formula, symmetry, theory, remark, heat of formation [eV/atom]
CdAs2PbO6, R3, DFT-LDA, -, -1.2
FeCoSn3Si, C2, PET-OMat-S (machine-learned potential), -, 0.0
Ga4SnO8, C2/m, r2SCAN meta-GGA, -, -2.0
Sr2MgN6C6O6, R-3, HSE06 hybrid DFT, -, -1.3
BaPdO3, P6_3mc, optB88-vdW, -, -1.9
Nb3CrRu4, Im-3m, DFT (PBEsol), -, -0.1
Ti2MoPd, P4/mmm, r2SCAN meta-GGA, -, -0.4
LaAg2ZnIn, Cmcm, DFT (PBEsol), -, -0.3
WAl5, R-3c, DFT-LDA, -, -0.2
Mg4CdZnO6, P-3m1, WC, doubtful: it includes the strain energy of another functional's geometry, -2.4
TiTaMo2, F-43m, HSE06 hybrid DFT, doubtful: it includes the strain energy of another functional's geometry, 0.0
RuNiCu2Al4, Pmmm, r2SCAN meta-GGA, -, -0.5
Ta4WMoPt2, Amm2, LAK, doubtful: it includes the strain energy of another functional's geometry, -0.4
NbPd2, I4/mmm, optB86b-vdW, doubtful: it includes the strain energy of another functional's geometry, -0.4
SnPtO4, P2/m, AM05, -, -1.1
ScPd5Al4, P4/mmm, r2SCAN meta-GGA, -, -0.9
ScPt5P, P4/mmm, optB88-vdW, -, -0.8
Al2ZrN2, R-3m, rVV10, -, -1.0
Nb2Ti2GeSi, P4mm, vdW-DF-cx, -, -0.6
CaPtN, P4/mmm, r2SCAN-L, -, -0.8
Sn3PO4F3, R3, DFT-LDA, doubtful: it includes the strain energy of another functional's geometry, -2.2
Ti4MoCu3, P4/mmm, DFT (PBEsol), -, -0.1
BaCuAgSnS3Se, P1, SOGGA, -, -0.8
Si2GeSn, Cm, DFT (PBEsol), -, 0.2